First-principles data

1. AlN (aluminum nitride), complex of Ga at the Al position and Zn at the Al position (Ga_{Al}–Zn_{Al}), charge 0, spin 1/2, about Cs symmetry, nucleus: N with 3 Al at 1.90 Å and 1 Zn at 2.21 Å, with the most spin: DD-PBE0 on HSE06 geometries isotropic hyperfine parameter A_iso of ¹⁴N 17.4 MHz, axial part b of the ¹⁴N hyperfine interaction (A∥ = a_iso + 2b) 29.0 MHz, ¹⁴N nuclear quadrupole coupling constant 5.26 MHz, net unpaired spin inside the atomic Voronoi polyhedron 0.603 electrons
2. GaN (gallium nitride), Rh at the Ga position (Rh_{Ga}), charge -1, spin 3/2, about C3v symmetry, nucleus: N with 4 Ga at 1.95 to 1.96 Å, 3.24 Å from the atom with the most spin: hybrid DFT (HSE06) isotropic hyperfine parameter A_iso of ¹⁴N 1.78 MHz, axial part b of the ¹⁴N hyperfine interaction (A∥ = a_iso + 2b) 0.22 MHz, ¹⁴N nuclear quadrupole coupling constant 0.03 MHz, net unpaired spin inside the atomic Voronoi polyhedron 0.015 electrons, local s-channel spin population (PAW-sphere projection) 0.002 electrons, p contribution to the site's PAW-sphere spin magnetisation 0.006 electrons